DFT results

Calculations on an isolated neutral Ir–Tl atom pair (lowest electronic state found) with scalar-relativistic r2SCAN yield a highest occupied molecular orbital energy at a separation of 1.6 Å of -4.94 eV, a highest occupied molecular orbital energy at a separation of 1.8 Å of -4.87 eV, a highest occupied molecular orbital energy at a separation of 2 Å of -4.80 eV, a highest occupied molecular orbital energy at a separation of 2.2 Å of -4.70 eV and a highest occupied molecular orbital energy at a separation of 2.4 Å of -4.87 eV.
Calculations on an isolated pair of neutral Li and W atoms (lowest electronic state found) with scalar-relativistic r2SCAN yield a highest occupied molecular orbital energy at a separation of 1.5 Å of -4.90 eV, a highest occupied molecular orbital energy at a separation of 1.6 Å of -4.12 eV, a highest occupied molecular orbital energy at a separation of 1.8 Å of -3.97 eV, a highest occupied molecular orbital energy at a separation of 2 Å of -3.91 eV and a highest occupied molecular orbital energy at a separation of 2.2 Å of -3.81 eV.
With scalar-relativistic r2SCAN, we obtain for an isolated neutral Ga–Sn atom pair (lowest electronic state found) a highest occupied molecular orbital energy at a separation of 0.3 Å of -4.54 eV, a highest occupied molecular orbital energy at a separation of 0.35 Å of -2.78 eV, a highest occupied molecular orbital energy at a separation of 0.4 Å of -4.94 eV, a highest occupied molecular orbital energy at a separation of 0.45 Å of -1.04 eV, a highest occupied molecular orbital energy at a separation of 0.5 Å of -2.37 eV and a highest occupied molecular orbital energy at a separation of 0.6 Å of -2.36 eV.
Calculations on an isolated neutral Ti–Xe atom pair (lowest electronic state found) with scalar-relativistic r2SCAN yield a highest occupied molecular orbital energy at a separation of 1.2 Å of -4.17 eV, a highest occupied molecular orbital energy at a separation of 1.3 Å of -3.83 eV, a highest occupied molecular orbital energy at a separation of 1.4 Å of -3.45 eV, a highest occupied molecular orbital energy at a separation of 1.5 Å of -3.14 eV, a highest occupied molecular orbital energy at a separation of 1.6 Å of -3.01 eV and a highest occupied molecular orbital energy at a separation of 1.8 Å of -2.90 eV.